Simulation summary

| Compound | Symmetry | Case | Theory | Result |
|---|---|---|---|---|
| CdMnS2 | Cm | +0.8% uniaxial strain along [100] | PET-OMat-S+D3(BJ) (machine-learned potential) | strain energy Es 0.184 meV/atom; σ (uniaxial, tension positive) 0.329 GPa |
| Li2Nb4O11 | C2/m | - | PBEsol | ΔEf -2.58 eV/atom |